4H-SiC, vacancy–H defect pair (V_Si–H_i), 4H polytype, charge -3, on the Si site with 4 C at 1.88 to 1.89 Å, atom: Si with 4 C at 1.78 to 1.91 Å, 3.0 Å from the defect by r²SCAN → ground-state Bader charge of Si 2.73 e, Bader charge difference Δq of Si (defective minus pristine crystal) 0.00 e
clean Si(100)-p(2×2) with buckled dimers, surface Si atom (bonded to 3 Si, and to C and Al of the adsorbate; 0.4 Å below the adsorbate-free surface's top heavy atom) beside intact adsorbed AlHMe2, θ = 0.85 nm⁻² by r2SCAN on r2SCAN+rVV10 geometries (remark: at best metastable, as a reacted form is lower) → ground-state Bader charge of Si 0.28 e, final-state Bader charge of Si, including the core-hole charge -0.65 e
low quartz (SiO2), F replacing O, net charge -1 e by r²SCAN → Bader partial charge q on one silicon atom lying 3.5 Å from the defect center 3.23 e, Bader partial charge q on one silicon atom lying 4.2 Å from the defect center 3.22 e
β-Si3N4 (0001) with surface densities of 6.0 nm⁻² for NH2 and 6.0 nm⁻² for NH, Si atom (in ClH7HfN3Si; bonded to 2 H, 2 N and Cl) of the adsorbed product of the step Hf-N-H* + SiH2Cl2 → Hf-N-SiH2Cl* + HCl (earlier: HfCl4 binds at N-H and loses Cl as HCl, then NH3 replaces the grafted group's Cl with NH2, releasing HCl (three times)), θ = 0.67 nm⁻² by r2SCAN on r2SCAN+rVV10 geometries (remark: the product may have lower forms) → ground-state Bader charge of Si 2.82 e, final-state Bader charge of Si, including the core-hole charge 2.25 e, ΔN_Bader of the adsorbate (core-hole state minus ground state, overestimates charge transfer) 0.16
pristine (010) facet of Pnma NiSi (smallest lattice constant b), surface Si atom (bonded to 4 Ni and Si, and to Ge of the adsorbate; 0.1 Å above the adsorbate-free surface's top heavy atom) beside reacted GeH4 (split into GeH3 (on Ni and Si) and H (on Si)), θ = 0.89 nm⁻² by r2SCAN on r2SCAN+rVV10 geometries (remark: the thin slab distorts; the surface is metastable, as it has a lower form; other products may be lower) → ground-state Bader charge of Si 0.38 e, final-state Bader charge of Si, including the core-hole charge -0.52 e